DFT results

Task: estimate the PBE result for IrCo2Ni [R-3m] (remark: not the ground state).
Answer: net magnetic moment μ 1.14 μB/atom

Q: What does LAK give for L21 MnRh2Ti?
A: The net magnetic moment μ is 1.23 μB/atom.

Task: estimate the r2SCAN result for OsCrO4 [C2/m].
Answer: net magnetic moment μ 0.26 μB/atom

Q: What does PBE give for CdMnSeTe [I-4m2] (cell parameters taken from CdZnSeTe)?
A: The net magnetic moment μ is 1.25 μB/atom.

Task: estimate the revPBE result for Fe4Co3Pd [P4/mmm].
Answer: net magnetic moment μ 2.14 μB/atom

Task: estimate the LAK result for FePtNi2 [P2/m].
Answer: net magnetic moment μ 1.28 μB/atom

Q: What does PBE+D3(BJ) give for ordered ReS1.5Se0.5 [P3m1] (cell parameters taken from W2S3Se)?
A: The net magnetic moment μ is 0.06 μB/atom.

Q: What does PBE+U give for Cu2Ni2O3 [Fddd]?
A: The net magnetic moment μ is 0.00 μB/atom.

Q: What does HSE06 give for a sheet of MnBi2Te4 (biaxial strain ε_∥ = -0.8%)?
A: The net magnetic moment μ is 0.71 μB/atom.

Task: estimate the PBE result for ZrMnAuIn [P4mm] ((110)-plane biaxial strain: +1%).
Answer: net magnetic moment μ 0.73 μB/atom

Task: estimate the PBEsol result for WCo3 [P63/mmc] (cell parameters taken from WRu3).
Answer: net magnetic moment μ 0.29 μB/atom

Task: estimate the PBE+U result for NaCoZr2F11 [C2/m].
Answer: net magnetic moment μ 0.20 μB/atom

Q: What does PBE give for a sheet of FeBr2 (+1% biaxial strain in its plane)?
A: The net magnetic moment μ is 1.33 μB/atom.

Q: What does PBE give for Cs6NiCdO2 [P-6m2]?
A: The net magnetic moment μ is 0.01 μB/atom.

Task: estimate the TPSS result for barium iron niobate (Ba2FeNbO6) [P4/mmm] (ordered, space group P4/mmm, 33% unlike pairs).
Answer: net magnetic moment μ 0.41 μB/atom

Task: estimate the PBEsol result for Fe2MnPd3Ni2 [Amm2] (remark: not the ground state).
Answer: net magnetic moment μ 1.49 μB/atom